Computed values

a shorted capacitor of tetragonal (P4mm) KNbO3 (001) between Rh(001) electrodes (16 cation planes thick, ending in NbO2 below and KO above, fcc Rh strained to fit the film, abrupt single-domain model, polarized toward the top interface, reached by spontaneous reversal from the opposite polarity, at the interface that the polarization points toward) was studied in r²SCAN+rVV10 (remark: not checked against measurements), where its area-normalised count of contacts from film oxygen to electrode rhodium equals 6.3 per nm², its shortest O(film)–Rh(electrode) distance equals 2.22 angstrom, its interatomic distance averaged over O(film)···Rh(electrode) contacts equals 2.22 angstrom, its area-normalised count of contacts from film potassium to electrode rhodium equals 31.7 per nm², its shortest K(film)–Rh(electrode) distance equals 2.71 angstrom and its interatomic distance averaged over K(film)···Rh(electrode) contacts equals 3.50 angstrom.
Within r²SCAN+rVV10, a shorted capacitor of polar (Pca21) Hf0.5Zr0.5O2 (111) between Rh(111) electrodes (6 cation planes thick, ordered alloy, fcc Rh strained to fit the film, abrupt single-domain model, polarization counted from cubic fluorite, with 1 O added for each outermost cation at its top interface, polarized toward the top interface, at the interface that the polarization points away from) (remark: not checked against measurements) is found to have an area-normalised count of contacts from film oxygen to electrode rhodium of 11.0 per nm², a shortest O(film)–Rh(electrode) distance of 1.96 angstrom, an interatomic distance averaged over O(film)···Rh(electrode) contacts of 2.17 angstrom, an area-normalised count of contacts from film hafnium to electrode rhodium of 15.5 per nm², a shortest Hf(film)–Rh(electrode) distance of 2.95 angstrom and an interatomic distance averaged over Hf(film)···Rh(electrode) contacts of 3.40 angstrom.
Within r²SCAN+rVV10, a RhAl(001)/KNbO$_{3}$(001)/RhAl(001) capacitor (P4mm film, Rh-terminated electrodes) under short-circuit boundary conditions (16 cation planes thick, ending in NbO2 below and KO above, CsCl-type RhAl strained to fit the film, abrupt single-domain model, polarized toward the top interface, reached by spontaneous reversal from the opposite polarity, at the interface that the polarization points toward) (remark: not checked against measurements; the electrode is strained by up to 5.6%) is found to have an area-normalised count of contacts from film oxygen to electrode rhodium of 6.3 per nm², a shortest O(film)–Rh(electrode) distance of 2.21 angstrom, an interatomic distance averaged over O(film)···Rh(electrode) contacts of 2.21 angstrom, an area-normalised count of contacts from film potassium to electrode rhodium of 31.7 per nm², a shortest K(film)–Rh(electrode) distance of 2.61 angstrom and an interatomic distance averaged over K(film)···Rh(electrode) contacts of 3.48 angstrom.